r2SCAN meta-GGA predicts that NiRh4Ga3 (space group R-3m) has a ⟨q_Bader⟩(Ni) of 0.28 e, a ⟨q_Bader⟩(Rh) of -0.57 e and a ⟨q_Bader⟩(Ga) of 0.67 e.
r2SCAN+rVV10 predicts that BaAgVS4 (space group P2_1/m) has a distance between the nearest vanadium and sulfur atoms of 2.13 angstrom, a distance between the nearest silver and sulfur atoms of 2.45 angstrom and a distance between the nearest barium and sulfur atoms of 3.15 angstrom.